Calculated properties

RuCp2 adsorbed on bare NiSi(010), in the setting Pnma, whose b is the shortest axis (coverage 0.89 per nm², intact) was studied in r2SCAN+rVV10 (remark: partly dissociated, with a bond stretched by over 18%; the thin slab distorts; the surface is metastable, as it has a lower form), where its surface distortion energy equals 0.27 eV, its energy cost of distorting the adsorbate from its free geometry to its adsorbed geometry equals 5.57 eV, its E_int between the deformed adsorbate and surface equals -8.07 eV and its ΔE_c,nl on adsorption (nonlocal dispersion term) equals -0.88 eV.